Computed values

r²SCAN run on tetragonal Y2 Zn1 [I4/mmm, #139] finished: E_f = -0.2 eV/atom